Q: What does DFT-PBEsol give for ordered Zr0.5Ti0.5MnCo [Imm2] ((1+1) SL)?
A: The mean distance from Co to its 6 nearest neighbours is 2.410 Å.